Simulation summary

| compound | symmetry | case | method | surface formation energy [J/m²] |
|---|---|---|---|---|
| C$_{5}$H$_{4}$ | P2$_{1}$/m, No. 11 | (001)-oriented surface | r2SCAN+rVV10 | 0.12 |
| CaGeNi$_{3}$O$_{8}$ | R$\bar{3}$m, No. 166 | (01$\bar{1}$2)-oriented surface | r2SCAN | 0.78 |
| CoFe$_{4}$Nb$_{4}$Sb$_{4}$ | P$\bar{4}$3m, No. 215 | (111)-oriented surface | r2SCAN+rVV10 | 1.91 |
| MnRuIrBe | P4mm | (102) surface | r2SCAN | 2.58 |
| Ba$_{2}$F$_{3}$H | Pn$\bar{3}$m, No. 224 | (221)-oriented surface | r2SCAN | 0.41 |
| Li$_{2}$Mn$_{2}$Na$_{2}$P$_{2}$S | I4mm, No. 107 | (107)-oriented surface | r2SCAN | 0.65 |
| GaSbSn | P6$_{3}$/mmc, No. 194 | (11$\bar{2}$2)-oriented surface | r2SCAN+rVV10 | 0.68 |
| C$_{2}$CoTi$_{4}$ | Cmcm, No. 63 | (023)-oriented surface | r2SCAN | 2.34 |